orthorhombic ordered CuTe0.75Se0.25 in Pmn21
functional: r²SCAN
bulk modulus B_0: 63 GPa

FeB-type titanium monoboride(101)
functional: r²SCAN
γ_surf: 3.0 J/m2

γ-calcium orthosilicate, P(i)
functional: r²SCAN
remark: with the framework broken
binding energy of a single interstitial P atom: -3.87 eV

gamma-tungstic oxide
functional: r²SCAN with spin-orbit coupling
valence-band-edge spin splitting calculated with r²SCAN: 0.000 meV
r²SCAN linear spin-splitting constant α_VBM: 0.00 eV Å
Rashba character of the spin texture around the valence band maximum in r²SCAN: 0.00 %
r²SCAN spin-splitting energy ΔE at the CBM: 0.000 meV
CBM k-linear spin-splitting strength (r2SCAN+SOC): 0.00 eV Å

Dy3Ag6Sn5 in Immm
functional: r²SCAN+rVV10
modulus of elasticity in shear: 37 GPa
modulus of elasticity: 97 GPa

orthorhombic AcTaO4 in Cmc21
functional: r²SCAN
ρ: 9.17 g/cc
energy relative to competing phases: -85 meV atom⁻¹
cohesion energy: 7.31 eV per atom

monoclinic Mn3Ge5Br16 in C2/m
functional: r²SCAN
heat of formation: -0.8 eV per atom

hexagonal Ba2RhAg(0001) in P63/mmc
functional: r²SCAN
r2SCAN molecular adsorption energy of N2: -0.42 eV